Computed values

amorphous HfO2 with 6.7 OH per nm², reaction HfCl4 → HfCl3* + Cl* at a full inhibitor layer of hexafluoroacetylacetone (enol) (bound by Hhfac + OH* → C5HO2F6* + H2O; 2.5 per nm²), less one molecule per cell,, 1.19 nm² cell / r2SCAN+rVV10 (remark: not checked against measurements; one patch of a glass that a learned potential made; the reference layer relaxed to a lower form) / transition-state energy (relative to the separated reactants) -1.22 eV / activation barrier (from the adsorbed state) 0.40 eV / shift of the transition-state energy by the inhibitor (inhibited less uninhibited surface, each at its best site) 1.06 eV / reaction energy (from the separated reactants to the adsorbed products) -2.03 eV
Cl-terminated α-cristobalite SiO2(101) (4.9 Cl/nm²), reaction MoOCl4 → MoOCl3* + Cl* (opening one of the surface's Si-O bonds), lateral cell area: 1.63 nm² / r2SCAN+rVV10 / Bader charge of the reacting Si atom at the transition state 3.31 e / Bader charge of the reacting O atom at the transition state -1.63 e / Bader charge of the reacting Mo atom at the transition state 2.36 e / Bader charge of the reacting Cl atom at the transition state -0.76 e
clean TiN (100) facet, reaction [C2H5O]* + Ru(chd)(CO)3 → [C2H5O]Ru(chd)(CO)2* + CO (Ru(chd)(CO)3 = tricarbonyl(1,3-cyclohexadiene)ruthenium) at a full inhibitor layer of ethanol (bound by EtOH → C2H5O* + ½ H2; 6.7 per nm²), less one molecule per cell,, 10 Pa gas pressure, 1.78 nm² cell / transition-state theory on optB88-vdW//r2SCAN+rVV10 (remark: not checked against measurements; from a constrained structure, not a true saddle; with estimated vibrations) / log10 of the rate constant of the reaction from the adsorbed state in s⁻¹ (250 °C) -24.6
pristine Ru(0001), reaction [C3H5O]* + Ru(tmm)(CO)3 → [C3H5O]Ru(tmm)(CO)2* + CO (Ru(tmm)(CO)3 = tricarbonyl(trimethylenemethane)ruthenium) at a full inhibitor layer of acetone (bound by acetone → C3H5O* + ½ H2; 4.4 per nm²), less one molecule per cell,, lateral cell area: 1.57 nm² / rev-vdW-DF2//r2SCAN+rVV10 (remark: not checked against measurements; a product has no bond to the surface, and might desorb) / reaction energy (from the separated reactants to the adsorbed products) -0.12 eV / reaction energy (from the separated reactants to the separated products) 1.38 eV
pristine W(110), reaction [C2H3O2]* + WF6 → F* + [C2H3O2]WF5* at a full inhibitor layer of acetic acid (bound by AcOH → C2H3O2* + ½ H2; 7.4 per nm²), lateral cell area: 1.48 nm² / r2SCAN+rVV10 (remark: not checked against measurements; a higher saddle may lie on the way; its electronic state is in doubt) / transition-state energy (relative to the separated reactants) 2.04 eV
bare Cu(110), reaction MoCl5 → MoCl4* + Cl* at a full inhibitor layer of butanethiol (bound by BuSH → C4H9S* + ½ H2; 5.6 per nm²), less one molecule per cell,, 1.08 nm² cell / optB88-vdW//r2SCAN+rVV10 (remark: not checked against measurements; the inhibitors move aside, over an unknown barrier) / reaction energy (from the separated reactants to the adsorbed products) -2.49 eV